Simulation summary

wurtzite ZnO (P63mc), vacancy of Zn, charge -1, spin 1/2, about Cs symmetry, nucleus: Zn with 4 O at 1.96 to 1.99 Å, 3.55 Å from the atom with the most spin, mean of 2 alike | r2SCAN on HSE06 geometries | ⁶⁷Zn quadrupolar coupling constant C_Q: 3.26 MHz | integrated spin magnetization in the atom's Voronoi volume: 0.000 electrons